{"formula": "clean a-HfO2", "case": "reaction Hf(CF3COO)3* + CF3COOH(g) → Hf(CF3COO)4* + H* (on O) at a top Hf atom (originally bonded to 5 O), 1.19 nm^2 surface supercell", "xc": "HSE06-D3(BJ)//r2SCAN+rVV10", "remark": "not checked against measurements; a state may be metastable; crowded by its periodic images; one patch of a glass that a learned potential made", "reaction energy for uptake of the ligand [eV]": -1.10}
{"formula": "(100) surface of β-ZrF4", "case": "reaction Zr* + F* + CF3COOH(g) → Zr(CF3COO)* + HF(g) at a top Zr atom (originally bonded to 6 F), 1.54 nm^2 surface supercell", "xc": "HSE06-D3(BJ)//r2SCAN+rVV10", "remark": "not checked against measurements", "reaction energy for uptake of the ligand [eV]": -0.37}
{"formula": "GaF3(01-12) slab with one more GaF3 unit", "case": "reaction Ga(CH3)2* + F* + CH4(g) → Ga(CH3)3* + HF(g) at the added Ga atom (originally bonded to 6 F), 2.01 nm^2 surface supercell", "xc": "r2SCAN+rVV10", "remark": "not checked against measurements; a state may be metastable", "reaction energy for uptake of the ligand [eV]": 2.03}
{"formula": "fluorinated (010)-oriented beta-phase Ga2O3, fluorine areal density 11.6×10¹⁴ cm⁻²", "case": "reaction Ga* + F* + CH3OH(g) → Ga(OCH3)* + HF(g) at a top Ga atom (originally bonded to 3 F and 2 O), 1.37 nm^2 surface supercell", "xc": "ωB97M-V//r2SCAN+rVV10", "remark": "not checked against measurements; the surface is metastable, as it has a lower form", "reaction energy for uptake of the ligand [eV]": -0.21}
{"formula": "surface-fluorinated monoclinic ZrO2(-111) (F coverage: 18.0 atoms/nm²)", "case": "reaction ZrH3* + F* + H2(g) → ZrH4* + HF(g) at a top Zr atom (originally bonded to already come out onto the surface, 6.4 Å from its site, and has 6 F), for a reconstructed variant of the surface, lateral cell area 1.33 nm²", "xc": "r2SCAN+rVV10", "remark": "not checked against measurements; includes a rearrangement of the surface; the surface has many rebuilt forms, and lower ones may exist; the surface is metastable, as it has a lower form", "reaction energy for uptake of the ligand [eV]": 2.13}
{"formula": "β-Si3N4(0001) surface terminated with 6.0 F and 6.0 NH per nm²", "case": "reaction Si* + F* + HNMe2(g) → Si(NMe2)* + HF(g) at a top Si atom (originally bonded to 3 N and 1 F), 1.50 nm^2 surface supercell", "xc": "ωB97M-V//r2SCAN+rVV10", "remark": "not checked against measurements", "reaction energy for uptake of the ligand [eV]": 0.86}
{"formula": "HfF4(100)", "case": "reaction Hf* + F* + Al(CH3)3(g) → Hf(CH3)* + AlF(CH3)2(g) at a top Hf atom (originally bonded to 6 F), 1.52 nm² cell", "xc": "ωB97M-V//r2SCAN+rVV10", "remark": "not checked against measurements", "reaction energy for uptake of the ligand [eV]": 0.14}
{"formula": "F-terminated α-Al2O3(0001) (10.2 F/nm²)", "case": "reaction Al(C2H5)2* + F* + C2H6(g) → Al(C2H5)3* + HF(g) at a top Al atom (originally bonded to 3 F and 3 O), for a reconstructed variant of the surface, lateral cell area 1.37 nm²", "xc": "HSE06-D3(BJ)//r2SCAN+rVV10", "remark": "not checked against measurements; a state may be metastable; the starting site has a lower form; the surface has many rebuilt forms, and lower ones may exist", "reaction energy for uptake of the ligand [eV]": 2.29}
{"formula": "bare bixbyite In2O3(111)", "case": "reaction In* + Htfac(g) → In(tfac)* + H* (on O) (tfac = trifluoroacetylacetonate) at a top In atom (originally bonded to 5 O), 1.78 nm² cell", "xc": "HSE06-D3(BJ)//r2SCAN+rVV10", "remark": "not checked against measurements; a state may be metastable", "reaction energy for uptake of the ligand [eV]": -2.04}
{"formula": "adatom-bearing Ru(0001)", "case": "reaction Ru* + Hhfac(g) → Ru(hfac)* + 0.5 H2(g) at the added Ru atom (originally bonded to 3 Ru), 1.57 nm^2 surface supercell", "xc": "r2SCAN+rVV10", "remark": "not checked against measurements; its electronic state is in doubt", "reaction energy for uptake of the ligand [eV]": -2.18}
{"formula": "(10-10)-oriented LaCl3 surface", "case": "reaction La* + NH3(g) → La(NH3)* at a top La atom (originally bonded to 8 Cl), 1.96 nm^2 surface supercell", "xc": "rev-vdW-DF2//r2SCAN+rVV10", "remark": "not checked against measurements", "reaction energy for uptake of the ligand [eV]": -1.13}
{"formula": "(01-12)-oriented Cr2O3 with a clean surface", "case": "reaction Cr* + Hhfac(g) → Cr(hfac)* + H* (on O) at a top Cr atom (originally bonded to 5 O), 1.32 nm^2 surface supercell", "xc": "RPBE//r2SCAN+rVV10", "remark": "not checked against measurements", "reaction energy for uptake of the ligand [eV]": -0.89}
{"formula": "(100) surface of β-ZrF4 with one ZrF4 unit added", "case": "reaction Zr(hfac)3* + F* + Hhfac(g) → Zr(hfac)4* + HF(g) at the added Zr atom (originally bonded to 6 F), 1.54 nm^2 surface supercell", "xc": "HSE06-D3(BJ)//r2SCAN+rVV10", "remark": "not checked against measurements; a state may be metastable; crowded by its periodic images", "reaction energy for uptake of the ligand [eV]": 0.70}
{"formula": "fluorinated bixbyite Y2O3(111), with 3.1 F per nm²", "case": "reaction Y(acac)2* + F* + Hacac(g) → Y(acac)3* + HF(g) at a top Y atom (originally bonded to 3 O and 3 F), 1.94 nm² cell", "xc": "RPBE//r2SCAN+rVV10", "remark": "not checked against measurements; a state may be metastable", "reaction energy for uptake of the ligand [eV]": 1.49}
{"formula": "fluorinated wurtzite ZnO(10-10), with 11.9 F per nm²", "case": "reaction Zn(N2H4)* + N2H4(g) → Zn(N2H4)2* at a top Zn atom (originally bonded to 4 F and 1 O), 1.34 nm² cell", "xc": "HSE06-D3(BJ)//r2SCAN+rVV10", "remark": "not checked against measurements; a state may be metastable; the surface is metastable, as it has a lower form", "reaction energy for uptake of the ligand [eV]": -1.48}
{"formula": "(01-12)-oriented InF3 surface", "case": "reaction In(OCH3)* + F* + Si(CH3)3(OCH3)(g) → In(OCH3)2* + SiF(CH3)3(g) at a top In atom (originally bonded to 6 F), 1.17 nm^2 surface supercell", "xc": "r2SCAN+rVV10", "remark": "not checked against measurements", "reaction energy for uptake of the ligand [eV]": -0.32}
{"formula": "α-AlF3(01-12), five-coordinated site", "case": "reaction Al* + F* + Zn(C2H5)2(g) → Al(C2H5)* + ZnF(C2H5)(g) at a top Al atom (originally bonded to 5 F), 1.92 nm^2 surface supercell", "xc": "RPBE//r2SCAN+rVV10", "remark": "not checked against measurements; a state may be metastable", "reaction energy for uptake of the ligand [eV]": 1.65}
{"formula": "MgF2(110)", "case": "reaction Mg* + F* + CH4(g) → Mg(CH3)* + HF(g) at a top Mg atom (originally bonded to 5 F), 1.58 nm² cell", "xc": "r2SCAN+rVV10", "remark": "not checked against measurements; a state may be metastable", "reaction energy for uptake of the ligand [eV]": 3.58}
{"formula": "(111)-oriented Cu2O with a clean surface", "case": "reaction Cu* + Hacac(g) → Cu(acac)* + H* (on O) at a top Cu atom (originally bonded to 1 O), 1.24 nm^2 surface supercell", "xc": "HSE06-D3(BJ)//r2SCAN+rVV10", "remark": "not checked against measurements", "reaction energy for uptake of the ligand [eV]": -1.31}
{"formula": "adsorbate-free rutile-type TiO2(110)", "case": "reaction Ti(OCH3)2* + CH3OH(g) → Ti(OCH3)3* + H* (on O) at a top Ti atom (originally bonded to 5 O), 1.15 nm^2 surface supercell", "xc": "rev-vdW-DF2//r2SCAN+rVV10", "remark": "not checked against measurements; a state may be metastable; sensitive to the slab's thickness; the last uptake includes an O atom's return to its site", "reaction energy for uptake of the ligand [eV]": -1.61}
{"formula": "hexacoordinate site on the (100) face of ScF3", "case": "reaction ScCl* + F* + HCl(g) → ScCl2* + HF(g) at a top Sc atom (originally bonded to 6 F), 1.62 nm^2 surface supercell", "xc": "ωB97M-V//r2SCAN+rVV10", "remark": "not checked against measurements", "reaction energy for uptake of the ligand [eV]": 0.03}
{"formula": "GaN(0001), with three F for every four top Ga atoms", "case": "reaction GaCl* + F* + HCl(g) → GaCl2* + HF(g) at a top Ga atom (originally bonded to 3 N and 3 F), 1.40 nm^2 surface supercell", "xc": "ωB97M-V//r2SCAN+rVV10", "remark": "not checked against measurements; the polar slab has an unscreened field", "reaction energy for uptake of the ligand [eV]": -0.41}
{"formula": "(100)-oriented NiO with a clean surface", "case": "reaction Ni* + Hhfac(g) → Ni(hfac)* + H* (on O) at a top Ni atom (originally bonded to 5 O), 1.38 nm^2 surface supercell", "xc": "RPBE//r2SCAN+rVV10", "remark": "not checked against measurements", "reaction energy for uptake of the ligand [eV]": 0.65}
{"formula": "(10-14)-oriented MgCl2 surface", "case": "reaction Mg(CF3COO)* + Cl* + CF3COOH(g) → Mg(CF3COO)2* + HCl(g) at a top Mg atom (originally bonded to 5 Cl), 1.56 nm^2 surface supercell", "xc": "r2SCAN+rVV10", "remark": "not checked against measurements", "reaction energy for uptake of the ligand [eV]": -0.18}
{"formula": "adatom-bearing Pt(111)", "case": "reaction PtCl2(NH3)* + NH3(g) → PtCl2(NH3)2* at the added Pt atom (originally bonded to 3 Pt), 1.67 nm^2 surface supercell", "xc": "r2SCAN+rVV10", "remark": "not checked against measurements; a state may be metastable; its electronic state is in doubt; r2SCAN+rVV10's magnetism here may be an artefact", "reaction energy for uptake of the ligand [eV]": -0.81}
{"formula": "adatom-bearing Co(0001)", "case": "reaction Co(PF3)2* + PF3(g) → Co(PF3)3* at the added Co atom (originally bonded to 3 Co), 1.31 nm^2 surface supercell", "xc": "RPBE//r2SCAN+rVV10", "remark": "not checked against measurements; a state may be metastable", "reaction energy for uptake of the ligand [eV]": -0.76}
{"formula": "(110)-oriented NiF2 surface", "case": "reaction Ni* + F* + SiCl4(g) → NiCl* + SiFCl3(g) at a top Ni atom (originally bonded to 5 F), 1.20 nm^2 surface supercell", "xc": "RPBE//r2SCAN+rVV10", "remark": "not checked against measurements; a state may be metastable", "reaction energy for uptake of the ligand [eV]": -0.29}
{"formula": "(100)-oriented LiF surface", "case": "reaction Li* + F* + SiCl4(g) → LiCl* + SiFCl3(g) at a top Li atom (originally bonded to 5 F), 1.18 nm^2 surface supercell", "xc": "r2SCAN+rVV10", "remark": "not checked against measurements", "reaction energy for uptake of the ligand [eV]": -0.25}
{"formula": "adsorbate-free rutile-type SnO2(110)", "case": "reaction Sn(tfac)2* + Htfac(g) → Sn(tfac)3* + H* (on O) (tfac = trifluoroacetylacetonate) at a top Sn atom (originally bonded to 5 O), 1.29 nm^2 surface supercell", "xc": "r2SCAN+rVV10", "remark": "not checked against measurements; a state may be metastable; crowded by its periodic images; sensitive to the slab's thickness", "reaction energy for uptake of the ligand [eV]": -1.01}
{"formula": "Cu(111) with an adatom", "case": "reaction Cu(tfac)* + Htfac(g) → Cu(tfac)2* + 0.5 H2(g) (tfac = trifluoroacetylacetonate) at the added Cu atom (originally bonded to 3 Cu), 1.37 nm² cell", "xc": "rev-vdW-DF2//r2SCAN+rVV10", "remark": "not checked against measurements; a state may be metastable; crowded by its periodic images", "reaction energy for uptake of the ligand [eV]": -0.13}
{"formula": "amorphous AlOF", "case": "reaction Al* + F* + Sn(acac)2(g) → Al(acac)* + SnF(acac)(g) at a top Al atom (originally bonded to 4 F and 2 O), in a rebuilt form of the surface, 1.39 nm² cell", "xc": "ωB97M-V//r2SCAN+rVV10", "remark": "not checked against measurements; one site of one small amorphous model", "reaction energy for uptake of the ligand [eV]": -1.24}
{"formula": "clean (0001) face of hexagonal-phase La2O3", "case": "reaction LaCl3* + PEt3(g) → LaCl3(PEt3)* at a top La atom (originally bonded to 6 O), 1.20 nm^2 surface supercell", "xc": "HSE06-D3(BJ)//r2SCAN+rVV10", "remark": "not checked against measurements; a state may be metastable", "reaction energy for uptake of the ligand [eV]": -0.82}